Simulation summary

Calculations on interstitial manganese (Mnᵢ) in Al₇BN₈ (Cm) (chemically ordered alloy, growth conditions giving the lowest formation energy, Δμ(Mn) = -0.09 eV with respect to elemental Mn) with r2SCAN with HSE06 band edges (remark: a lower state may be missing; the host itself is unstable; the chemical potentials are unsure; an unsure finite-size correction; not checked against measurements) yield a formation energy with Fermi level at valence band top (charge +4) of -3.25 eV and a formation energy with Fermi level at valence band top (charge +3) of -2.88 eV.
With r2SCAN with HSE06 band edges, we obtain for substitutional lithium on the zirconium site (Li_Zr) in hafnium zirconate (HfZrO₄) (Cmmm) (under the most favourable growth conditions for the dopant, Δμ_Li = -2.77 eV and Δμ_Zr = -9.04 eV relative to the elemental phases) (remark: the host itself is unstable; the chemical potentials are unsure; not checked against measurements) a formation energy with Fermi level at valence band top (charge +2) of 3.31 eV, a formation energy with Fermi level at valence band top (charge +1) of 4.20 eV, a formation energy with Fermi level at valence band top (charge 0) of 5.31 eV, a formation energy with Fermi level at valence band top (charge -1) of 6.62 eV, a formation energy with Fermi level at valence band top (charge -3) of 8.43 eV and a formation energy with Fermi level in mid gap of 0.48 eV.
Calculations on substitutional gadolinium on the zinc site (Gd_Zn) in MgZn₇Se₈ (F4̄3m) (ordered alloy, Wyckoff position 4b coordinated by 4 Se atoms at 2.47 Å on average, with Gd and Zn chemical potentials of 0 and 0 eV referenced to the pure elements) with r2SCAN with HSE06 band edges (remark: the guest's 4f shell is frozen; not checked against measurements) yield a formation energy with Fermi level at valence band top (charge +1) of -3.21 eV, a formation energy with Fermi level at valence band top (charge -1) of 2.39 eV and a formation energy with Fermi level in mid gap of -1.96 eV.
Calculations on Er on Al's site in InAlP2 (P-4m2) (in the growth that favours it most, with chemical potentials relative to the elements of -3.66 eV for Er and -1.49 eV for Al) with r2SCAN with HSE06 band edges (remark: the guest's 4f shell is frozen; not checked against measurements) yield a formation energy with Fermi level at valence band top (charge 0) of 1.67 eV and a formation energy with Fermi level in mid gap of 1.67 eV.
Calculations on interstitial O in monoclinic As2Se3 (P21/c) (with the pure elements as reservoirs) with HSE06 (remark: a lower state may be missing; the guest may have taken a host atom's site; not checked against measurements) yield a formation energy with Fermi level at valence band top (charge +2) of -1.18 eV.
Calculations on interstitial silver (Agᵢ) in Ga₃AlP₄ (P4̄3m) (chemically ordered alloy, growth conditions giving the lowest formation energy, Δμ(Ag) = 0 eV with respect to elemental Ag) with r2SCAN with HSE06 band edges (remark: a lower state may be missing; not checked against measurements) yield a formation energy with Fermi level at valence band top (charge +1) of 1.40 eV, a formation energy with Fermi level at valence band top (charge -1) of 5.16 eV and a formation energy with Fermi level in mid gap of 2.54 eV.
Calculations on substitutional bromine on the oxygen site (Br_O) in ferroelectric lithium metaniobate (R3c) (under the most favourable growth conditions for the dopant, Δμ_Br = -1.47 eV and Δμ_O = -3.56 eV relative to the elemental phases) with r2SCAN with HSE06 band edges (remark: an unsure finite-size correction; not checked against measurements) yield a formation energy with Fermi level at valence band top (charge +7) of -9.90 eV, a formation energy with Fermi level at valence band top (charge +6) of -8.71 eV and a formation energy with Fermi level at valence band top (charge +5) of -7.72 eV.
Calculations on substitutional rhenium on the gallium site (Re_Ga) in GaAl₇N₈ (Cm) (ordered alloy, at the chemical-potential limit that minimizes the defect formation energy, μ_Re = 0 eV and μ_Ga = -0.27 eV referenced to the elements) with r2SCAN with HSE06 band edges (remark: not checked against measurements) yield a formation energy with Fermi level at valence band top (charge +2) of -0.64 eV, a formation energy with Fermi level at valence band top (charge +1) of 1.78 eV, a formation energy with Fermi level at valence band top (charge 0) of 5.02 eV, a formation energy with Fermi level at valence band top (charge -1) of 9.33 eV, a formation energy with Fermi level at valence band top (charge -2) of 14.25 eV and a formation energy with Fermi level in mid gap of 4.40 eV.
Calculations on substitutional strontium on the aluminum site (Sr_Al) in In₃AlAs₄ (P4̄3m) (ordered alloy, at the chemical-potential limit that minimizes the defect formation energy, μ_Sr = -2.61 eV and μ_Al = -1.1 eV referenced to the elements) with r2SCAN+rVV10 with HSE06 band edges + a polaron self-interaction correction (remark: not converged with the cell's size; not checked against measurements) yield a formation energy with Fermi level at valence band top (charge 0) of 2.31 eV.
Calculations on substitutional indium on the carbon site (In_C) in silicon carbodiimide nitride (Si₂CN₄) (Aea2) (chemical potentials referenced to the elemental phases) with HSE06 (remark: not checked against measurements) yield a formation energy with Fermi level at valence band top (charge -2) of 11.55 eV and a formation energy with Fermi level at valence band top (charge -3) of 16.07 eV.
Calculations on substitutional niobium on the indium site (Nb_In) in indium monoantimonide (InSb) (under the most favourable growth conditions for the dopant, Δμ_Nb = -0.46 eV and Δμ_In = -0.12 eV relative to the elemental phases) with r2SCAN+rVV10 with HSE06 band edges (remark: an unsure finite-size correction; not checked against measurements) yield a formation energy with Fermi level at valence band top (charge 0) of 2.23 eV, a formation energy with Fermi level at valence band top (charge -1) of 3.25 eV and a formation energy with Fermi level in mid gap of 2.23 eV.
Calculations on substitutional yttrium on the zinc site (Y_Zn) in MgZn₃Se₄ (P4̄3m) (ordered alloy, at the chemical-potential limit that minimizes the defect formation energy, μ_Y = -2.95 eV and μ_Zn = 0 eV referenced to the elements) with r2SCAN with HSE06 band edges (remark: not checked against measurements) yield a formation energy with Fermi level at valence band top (charge +1) of -0.46 eV, a formation energy with Fermi level at valence band top (charge -1) of 5.26 eV and a formation energy with Fermi level in mid gap of 0.86 eV.
Calculations on interstitial silver (Agᵢ) in BiSbTe₃ (P2/m) (chemically ordered alloy, growth conditions giving the lowest formation energy, Δμ(Ag) = -0.01 eV with respect to elemental Ag) with r2SCAN+rVV10 with HSE06 band edges (remark: an unsure finite-size correction; a lower state may be missing; not checked against measurements) yield a formation energy with Fermi level at valence band top (charge +1) of 0.15 eV, a formation energy with Fermi level at valence band top (charge -1) of 1.57 eV and a formation energy with Fermi level in mid gap of 0.46 eV.
Calculations on substitutional bismuth on the antimony site (Bi_Sb) in Al₈SbAs₇ (F4̄3m) (ordered alloy, chemical potentials vs. elemental references: 0 eV (Bi), 0 eV (Sb)) with r2SCAN with HSE06 band edges (remark: not checked against measurements) yield a formation energy with Fermi level at valence band top (charge 0) of 0.77 eV and a formation energy with Fermi level in mid gap of 0.77 eV.
With r2SCAN with HSE06 band edges, we obtain for Au on B's site in BN (F-43m) (in the growth that favours it most, with chemical potentials relative to the elements of 0 eV for Au and -1.6 eV for B) (remark: not converged with the cell's size; the defect may not keep this charge in a larger cell; an unsure finite-size correction; not checked against measurements) a formation energy with Fermi level at valence band top (charge +3) of 11.63 eV.
Calculations on interstitial silver (Agᵢ) in ordered inverse spinel dizinc stannate (P4₁22) (dopant-favourable growth limit, μ_Ag − μ_Ag(elemental) = 0 eV) with r2SCAN with HSE06 band edges (remark: a lower state may be missing; not checked against measurements) yield a formation energy with Fermi level at valence band top (charge +2) of -0.31 eV, a formation energy with Fermi level at valence band top (charge +1) of 0.82 eV and a formation energy with Fermi level in mid gap of 2.46 eV.
With r2SCAN with HSE06 band edges + a polaron self-interaction correction, we obtain for substitutional bromine on the fluorine site (Br_F) in rhombohedral yttrium oxide fluoride (under the most favourable growth conditions for the dopant, Δμ_Br = -3.09 eV and Δμ_F = -6.04 eV relative to the elemental phases) (remark: not checked against measurements) a formation energy with Fermi level at valence band top (charge +1) of 1.89 eV.
Calculations on interstitial iron (Feᵢ) in YAG (yttrium aluminium garnet) (Ia3̄d) (dopant-favourable growth limit, μ_Fe − μ_Fe(elemental) = 0 eV) with r2SCAN with HSE06 band edges (remark: a lower state may be missing; not checked against measurements) yield a formation energy with Fermi level at valence band top (charge +2) of -2.51 eV, a formation energy with Fermi level at valence band top (charge +1) of 1.70 eV, a formation energy with Fermi level at valence band top (charge 0) of 7.31 eV, a formation energy with Fermi level at valence band top (charge -1) of 12.95 eV, a formation energy with Fermi level at valence band top (charge -2) of 19.53 eV and a formation energy with Fermi level in mid gap of 3.74 eV.
With r2SCAN with HSE06 band edges, we obtain for interstitial silicon (Siᵢ) in CuAu-I GaAlAs₂ (chemically ordered alloy, growth conditions giving the lowest formation energy, Δμ(Si) = 0 eV with respect to elemental Si) (remark: a lower state may be missing; not checked against measurements) a formation energy with Fermi level at valence band top (charge -1) of 5.73 eV and a formation energy with Fermi level at valence band top (charge -2) of 7.42 eV.
Calculations on substitutional calcium on the cadmium site (Ca_Cd) in zincblende cadmium monosulfide (under the most favourable growth conditions for the dopant, Δμ_Ca = -3.28 eV and Δμ_Cd = 0 eV relative to the elemental phases) with r2SCAN with HSE06 band edges (remark: not checked against measurements) yield a formation energy with Fermi level at valence band top (charge +2) of 1.34 eV, a formation energy with Fermi level at valence band top (charge 0) of 0.78 eV and a formation energy with Fermi level in mid gap of 0.78 eV.
Calculations on Sc on W's site in WO3 (P21/c) (in the growth that favours it most, with chemical potentials relative to the elements of -8.23 eV for Sc and -5.96 eV for W) with r2SCAN with HSE06 band edges (remark: not checked against measurements) yield a formation energy with Fermi level at valence band top (charge +2) of 2.54 eV, a formation energy with Fermi level at valence band top (charge +1) of 3.44 eV, a formation energy with Fermi level at valence band top (charge 0) of 4.46 eV and a formation energy with Fermi level at valence band top (charge -3) of 8.84 eV.
Calculations on substitutional ruthenium on the scandium site (Ru_Sc) in bixbyite scandium sesquioxide (8a site, 6-fold coordinated by O, average neighbour distance 2.12 Å, with elemental reservoirs) with HSE06 (remark: a hybrid suits this metal reservoir poorly; not checked against measurements) yield a formation energy with Fermi level at valence band top (charge -3) of 22.05 eV.
Calculations on a Bi dopant on an Al site in ordered In0.25Al0.75As (P-43m, no. 215) (an ordered alloy, in the growth that favours it most, with chemical potentials relative to the elements of 0 eV for Bi and -1.2 eV for Al) with r2SCAN with HSE06 band edges (remark: not checked against measurements) yield a formation energy with Fermi level at valence band top (charge +2) of 0.10 eV, a formation energy with Fermi level at valence band top (charge +1) of 0.47 eV, a formation energy with Fermi level at valence band top (charge 0) of 1.39 eV, a formation energy with Fermi level at valence band top (charge -1) of 3.64 eV, a formation energy with Fermi level at valence band top (charge -2) of 6.06 eV and a formation energy with Fermi level in mid gap of 1.39 eV.
Calculations on substitutional cadmium on the aluminum site (Cd_Al) in YAl₃N₄ (Cm) (ordered alloy, lattice site 2a, coordination shell N ×4 at avg. 1.96 Å, best-case growth for forming this defect, Δμ(Cd) = 0 eV, Δμ(Al) = -2.23 eV w.r.t. the pure elements) with r2SCAN with HSE06 band edges + a polaron self-interaction correction (remark: the host itself is unstable; the chemical potentials are unsure; not converged with the cell's size; not checked against measurements) yield a formation energy with Fermi level at valence band top (charge 0) of 2.29 eV.